First-principles data

1. GaN(10-10) carrying 4.1 × 10¹⁴ HF cm⁻² on a termination of one OH per top Ga and one H per top N, 0.99 nm² cell: r2SCAN+rVV10 (remark: a rebuilt layer, which a real surface needn't reach; from a provisional projection) average ICOHP of the intact N–Ga back bonds before surface modification (lifted surface N bonded to 1 added H) -5.51 eV, avg. intact N-Ga back-bond ICOHP (after modification, lifted surface N bonded to 1 added H) -5.24 eV